Calculated properties

ωB97M-V//r2SCAN+rVV10 with a CCSD(T) cluster correction run on a-SiO₂ with 4.1 OH/nm², reaction O-H* + O-GeF3* → (O)2GeF2* + HF (later ligand exchange; following O-H* + GeF4 → O-GeF3* + HF; the grafted Ge is bonded to one O and one OH of the surface), 1.45 nm² surface cell (remark: r2SCAN+rVV10 missed its lab check on barriers; one patch of a glass that a learned potential made) finished: barrier height = 1.08 eV, barrier for the back reaction of the adsorbed products = 0.72 eV